First-principles data

Ba2CaTaO6 (C2/m), (001) biaxial strain, ε = -0.5% by MACE-MPA-0 (machine-learned potential) → E_strain 0.391 meV per atom, mean in-plane stress σ∥ (positive = tensile) -0.793 GPa
A15 V3Au, (111) biaxial strain, ε = +0.75% by PET-MAD-S 1.6 (machine-learned potential) → E_strain 0.968 meV per atom, mean in-plane stress σ∥ (positive = tensile) 1.420 GPa
Zr5SSe9 (P3m1), (0001) biaxial strain, ε = -1% by r2SCAN+D3(BJ) → E_strain 2.281 meV per atom, mean in-plane stress σ∥ (positive = tensile) -1.473 GPa
YWAs3 (P21/m), (001) biaxial strain, ε = -1.5% by DFT-PBEsol → E_strain 2.268 meV per atom, mean in-plane stress σ∥ (positive = tensile) -0.766 GPa
Rb3SbF6 (R3), (0001) biaxial strain, ε = -2% by DFT-r2SCAN → E_strain 3.765 meV per atom, mean in-plane stress σ∥ (positive = tensile) -1.273 GPa
Pd6Se (R-3m), +2% uniaxial strain parallel to [1-100] by DFT-PBEsol → E_strain -0.289 meV per atom, uniaxial stress (+ tensile, − compressive) -0.335 GPa
La2Ni4ZnGa3 (P-4m2), +2.4% uniaxial strain parallel to [110] by MACE-MPA-0 (machine-learned potential) → E_strain 0.692 meV per atom, uniaxial stress (+ tensile, − compressive) 0.513 GPa
AgSbSe (Pnma), -1.6% uniaxial strain parallel to [001] by SG4 → E_strain 0.514 meV per atom, uniaxial stress (+ tensile, − compressive) -0.354 GPa
CuAu-type copper indium sulfide, +0.5% uniaxial strain parallel to [110] by rMS-RPBEl → E_strain 0.040 meV per atom, uniaxial stress (+ tensile, − compressive) 0.224 GPa
CdGa4Sb4Se (R3m), +0.8% biaxial strain in the (0001) plane by N12 → E_strain 0.987 meV per atom, mean in-plane stress σ∥ (positive = tensile) 0.844 GPa
hafnium trisulfide (Cmcm), (010) biaxial strain, ε = +1% by r2SCAN+D3(BJ) → E_strain 1.874 meV per atom, mean in-plane stress σ∥ (positive = tensile) 1.540 GPa
RuCoNiCu2Al5 (Amm2), -3.6% [001] uniaxial strain, lateral dimensions fixed by PET-OMat-S (machine-learned potential) → E_strain 15.08 meV per atom, uniaxial stress (+ tensile, − compressive) -10.96 GPa
Ag4Ge2S4TeSe (Cm), (001) biaxial strain, ε = -1% by DFT-r2SCAN → E_strain 1.181 meV per atom, mean in-plane stress σ∥ (positive = tensile) -0.754 GPa
zinc selenide, under +1.2% shear between [110] and [001] by DFT-PBEsol → E_strain 0.398 meV per atom, shear stress 0.477 GPa
PdPbI6 (R-3m), +1.5% biaxial strain in the (0001) plane, other dimensions held by DFT-r2SCAN → E_strain 1.199 meV per atom, mean in-plane stress σ∥ (positive = tensile) 0.264 GPa
Sn2Ge2Si3 (R3m), (0001) biaxial strain, ε = -0.8% by GFN1-xTB (tight binding) → E_strain 1.151 meV per atom, mean in-plane stress σ∥ (positive = tensile) -0.921 GPa